According to ωB97M-V/SMD//B3LYP-D4 with no outer waters, MoO3(C2H5O2)⁻ (aq) (tetrahedral, singlet, ligand bound by 1 alcohol O, protonated at alcohol O; ligand, in any protonation state: ethylene glycol) has an IAO partial charge of Mo of 1.86 e, an intrinsic atomic orbital charge on the ethylene glycol ligand of -0.43 e, an average IAO charge per oxo ligand of -0.81 e and a highest IAO charge on any H atom of 0.381 e.
At the HSE06 (relaxed in HSE06) level, interstitial hydrogen in amorphous indium zinc oxide (In:Zn = 1:2) (156-atom model no. 5) (remark: a learned potential made the glass; not checked against measurements; the RPA puts such levels lower in energy) shows a (+1/-1) CTL below the CBM (minimum-energy site for each charge, hydridic H only at -1) of -1.14 eV and a CTL (+1/-1) depth from the CBM, most stable site at each charge of -0.74 eV.
At the r²SCAN on HSE06 geometries level, an interstitial nickel atom in 4H-carborundum (4H polytype, charge +1, spin 1/2, about Cs symmetry, nucleus: Si with 4 C at 1.85 to 1.89 Å, 3.74 Å from the atom with the most spin) (remark: the isotropic part lacks core polarization) shows a Fermi-contact hyperfine coupling a for silicon-29 of 9.67 MHz and an axial component b of the ²⁹Si hyperfine tensor (A∥ = a + 2b) of 0.14 MHz.
According to r²SCAN+rVV10, polar orthorhombic (Pca21) ZrO2 with Be on 3.12% of the cation sites and compensating vacancies on 1.56% of the O sites (stress-free boundary conditions, one quasirandom Zr31BeO63 simulation cell, whole-cell polarization switching that swaps polar and spacer layers) has a mean anion travel with respect to the cation sublattice of 0.498 Å and an effective charge per anion over the polarization reversal path of -2.02 e.
At the HSE06//r²SCAN+rVV10 level, F-substituted α-Al2O3(0001) (initially bare, 0.7 O replaced per nm², 2 F per replaced O) (1.37 nm² supercell) shows a shift of the vacuum level from the unmodified surface, relative to the potential deep in the slab of 0.57 eV.
At the HSE06 on r²SCAN geometries level, ordered Sn-for-Si substitution (1 per 32 Si sites) in elemental silicon in Fd-3m, No. 227 (I-43m Si31Sn cell, zero net charge, (111)[11-2] shear deformation with all other strains free to relax) (remark: on a coarse k-mesh that may miss the band edges) shows a bandgap between the highest occupied and lowest unoccupied states at the maximum of the r2SCAN stress–strain curve (zero if the guest species contributes free carriers) of 0.00 eV.
At the r²SCAN+rVV10 level, the reaction O-H* + O-Hf(MeCp)2(OMe)* → (O)2Hf(MeCp)2* + MeOH (later ligand exchange; following O-H* + Hf(MeCp)2Me(OMe) → O-Hf(MeCp)2(OMe)* + CH4; the grafted Hf is bonded to one O of the surface) on hydroxylated monoclinic HfO2(-111) with 2.3 terminal and 2.3 bridging OH/nm² (1.31 nm² supercell) (remark: not checked against measurements; other bonds change too) shows a reaction energy ΔEr to the isolated products of 1.99 eV, a ΔE_rxn (adsorbed products, before desorption) of 1.36 eV and a desorption energy of the volatile product of 0.63 eV.
According to r²SCAN molecular dynamics, the recoil ejection of O from the surface of initially adsorbate-free Ru(0001) slab with O added at an areal density of 4.0 nm⁻² (6.472 eV primary knock-on atom O in the topmost position, 3 O–Ru bonds to the slab, directed along the normal toward vacuum, 0.76 nm² cell, 0 K, one simulation) has a sphere-integrated magnetic moment on the O after 6.33 fs of 0.00 μB, a sphere-integrated magnetic moment on the O after 14.24 fs of 0.00 μB, a sphere-integrated magnetic moment on the O after 25.95 fs of 1.17 μB, a sphere-integrated magnetic moment on the O after 40.03 fs of 1.39 μB and a sphere-integrated magnetic moment on the O after 64.03 fs of 1.43 μB.
According to DFT-r2SCAN, an In atom (neighbours O at 2.10, 2.10, 2.11, 2.18 and 2.19 Å; nearest metal Zn at 2.96 Å) in amorphous InGaZnO4 of low density (5.24 g/cm³) (defect-free, quenched sample 8) (remark: not checked against measurements; a learned potential made the glass) has an initial-state ΔBE(In 1s) vs. the In mean in the defect-free film of -0.35 eV.
At the HSE06 ΔSCF on r²SCAN geometries level, the fluorine–boron complex (F_O–B_Si) in alpha-quartz silicon(IV) oxide (charge 0, atom: B with 3 O at 1.36 to 1.37 Å, part of the defect) (remark: such values missed their lab check, which had only other elements) shows a B 1s core-level binding energy shift relative to substitutional B on the Si site in charge state -1 of 1.57 eV.
At the optB88-vdW//rev-vdW-DF2 level, EtCpH on Co(0001) (EtCpH: 1-ethylcyclopentadiene) (remark: the same calculation in rev-vdW-DF2 missed its lab check) shows an adsorbate binding energy (negative = attractive) of -1.65 eV and an E_form using CH4 gas and H2 gas as references of 5.43 eV.
At the DFT-r2SCAN level, an interstitial phosphorus atom in nickel monosilicide in Pnma, No. 62 (remark: a host atom left its site as it relaxed) shows an Ω_rel (supercell size: 192 sites) of 22.7 Å3, a shortest defect–Ni distance of 2.05 Å and a net atomic charge of the P defect atom from Bader analysis of -1.10 e.
At the r²SCAN+rVV10 level, the 180° domain wall on (110) in tetragonal PbTiO3 (at -1% biaxial strain across the polar axis) shows a mean bond distance around Pb atoms in the domain interior of 2.632 Å, a mean bond distance around Ti atoms in the domain interior of 1.921 Å, a ⟨d(Pb)⟩ at the DW of 2.772 Å, a ⟨d(Ti)⟩ at the DW of 1.919 Å, a mean bond length of Pb at the moving wall's transition state of 2.761 Å and a mean bond length of Ti at the moving wall's transition state of 1.951 Å.
According to r²SCAN+rVV10, the Mo(110) surface carrying 21.5 adsorbed fluorine atoms per nm², with no termination before adsorption (0.84 nm² supercell) (remark: a rebuilt layer, which a real surface needn't reach) has a number of severed backbonds in the slab cell of 6.
According to DFT-r2SCAN, the Ir vacancy on fcc Ir(311) (ideal cut) (remark: not checked against measurements) has a hTST prefactor for jumps in the [0-11] direction of 44 THz and an abs(ν‡), imaginary mode at the transition state, along [0-11] of 1.1 THz.
At the r²SCAN+rVV10 level, an individual Ir adatom on Cu(100) at +1.5% (tensile) in-plane biaxial strain shows a nearest Cu neighbor distance at the minimum-energy binding site of 2.39 Å, a height h at the preferred adsorption site, above the top atom of the clean surface of 1.46 Å, a net Bader charge at the lowest-energy adsorption site of -0.52 e and an abs(μ_spin) on the adatom (Hirshfeld, lowest site) of 0.50 μB.